Computed values

Compound  Symmetry  Case  Theory  Result
YNi3B  Pm-3m  -  r2SCAN  energy of formation -0.36 eV/atom
LuNi2Si2  I4/mmm  -  PBE  net moment 0.00 μB/atom
ScTa3C4  Pm-3m  -  LDA  volume 10.8 Å³/atom
SrRh3Sn2  P6/mmm  -  r2SCAN  energy of formation -0.60 eV/atom
RhPd2Pt2Zn5  R-3m  spin-unpolarized  r2SCAN  volume 13.8 Å³/atom
LiLuW2O8  I-4  -  r2SCAN  energy of formation -2.70 eV/atom
HgCd2I6  I-42m  -  PBE  net moment 0.00 μB/atom
Mn3O2F2  P-4m2  -  r2SCAN+U  density 4.22 g/cm³
Ba2ScHO3  I4mm  -  HSE06  calculated band gap 5.01 eV
MgCoAl5  P4/mmm  -  r2SCAN  volume 15.9 Å³/atom
LiIr2B  P63/mmc  -  r2SCAN  volume 12.2 Å³/atom
ZrIrSb  F-43m  -  r2SCAN  density 10.61 g/cm³; energy above competing phases -350 meV/atom; cohesive energy 6.23 eV/atom
HfNi3Au2  Cmc21  -  r2SCAN  bulk modulus 195 GPa
Au6SeS3  P2  -  r2SCAN+D4  volume 24.9 Å³/atom
Cs3Co2Fe3O10  C2  transition: Néel  r2SCAN+U linear response, Monte Carlo  Néel temperature by linear response 1225 K
Cr5O8  P-1  -  r2SCAN+U  volume 9.8 Å³/atom
Mn2(CO3)(SeO3)  R3  -  r2SCAN+U  energy of formation -1.57 eV/atom
Li2TiGeO5  P1  -  r2SCAN  net moment 0.00 μB/atom
TiBeAs  P4/nmm  -  r2SCAN+rVV10  energy of formation -0.45 eV/atom
NiPtGe2O6  Cmmm  -  r2SCAN+U  shear modulus 88.4 GPa; Young's modulus 232 GPa
Y2Pt3Si  P21/m  -  r2SCAN  net moment 0.00 μB/atom
VF2  P-31m  -  r2SCAN+U  energy of formation -2.98 eV/atom
Cs3HgCl5  I4/mcm  -  r2SCAN+rVV10  density 4.16 g/cm³; energy above competing phases 9 meV/atom; cohesive energy 2.94 eV/atom
Mn3Fe2O2F8  Pbcn  -  r2SCAN+U  volume 11.9 Å³/atom
Zn4TeS3  I-42m  -  r2SCAN+rVV10  net moment 0.00 μB/atom
EuSnF6  Fm-3m  -  r2SCAN+U, with Eu²⁺ and U = 5 eV  position of the lowest empty 4f level by r2SCAN+U 15.7 eV; position of the highest filled 4f level by r2SCAN+U 4.9 eV
CsAuO2  Pnma  -  PBE  net moment 0.00 μB/atom
CsHg2  Imma  -  r2SCAN+rVV10  bulk modulus 16 GPa
K2TeOF4  Cmcm  -  HSE06  calculated band gap 6.41 eV
BaLa4Ir2Sn  I4/mcm  -  PBE  net moment 0.00 μB/atom
VTcCl6  P1  -  r2SCAN+rVV10  net moment 0.00 μB/atom
VMo2P3  P63/mmc  -  r2SCAN  volume 14.0 Å³/atom